Computed values

decomposition of *HCOOH to *HCO and *OH on CH2CHCH2-modified Ru(0001) (CH2CHCH2 coverage 2.9 nm⁻²), 1.02 nm² cell | harmonic transition-state theory on r²SCAN+rVV10//rev-vdW-DF2 (remark: the same calculation in rev-vdW-DF2 missed its lab check on clean surfaces' barriers; any barrier to entering the layer is left out) | base-10 logarithm of the reaction probability per incident gas molecule at 300 °C, if not blocked by the layer: 0.0
cubic OsAl (space group Pm-3m, cubic), freestanding NW (wire axis ∥ [100], D = 0.48 nm), 4 atoms per repeat, as Al2Os2 | r2SCAN | fraction of bulk bonds broken in the ideal cut (bond cutoff 3.12 Å): 50 % | fraction of undercoordinated atoms in the ideal bulk-cut structure: 100 %
amorphous In-Zn oxide (In:Zn = 1:2), O atom (bonded to 2 In and 2 Zn; 3.35 Å from the defect) at an O vacancy (charge 0; the missing O was bonded to 2 In and 2 Zn; nearest metals Zn at 2.1 Å, Zn at 2.2 Å, In at 2.3 Å, In at 2.6 Å and Zn at 3.3 Å) | r2SCAN (remark: not checked against measurements; a learned potential made the glass; with the core hole its sign may differ) | initial-state O 1s core-level binding energy shift relative to the O average in the defect-free film: 0.13 eV | ΔEB(O 1s, initial state) with respect to the same site in the defect-free cell: 0.00 eV
ScAl (space group Pm-3m), free-standing 0.24 nm thick (110) film, 1 atomic layer | PBEsol on rescaled r²SCAN geometries (remark: this method missed its lab check on elements' work functions; the relaxation wasn't fully converged) | work function Φ: 4.23 eV